Simulation summary

Al₄Ga₄As₃Sb₅ (P1, no. 1), neutral gallium vacancy (V_Ga) (site 2 of 4), 32-atom cell, from the pure elements; GGA-PBE; ΔE_f 2.36 eV
wurtzite AlSb(112̄0) surface, 6.5 Å film; PBE+D3; electron affinity χ 4.41 eV; vs experiment: AlSb (zincblende, F-43m): electron affinity = 3.65 eV
TiN (I4/mmm, no. 139), under -1% of biaxial strain in the (001) plane; WC; density of states within about 0.4 eV of the Fermi energy 0.380 states/eV per atom
L10 CoNi (P4/mmm), (110) surface, 6.9 Å film; GGA-PBEsol; net spin moment 1.19 μB/atom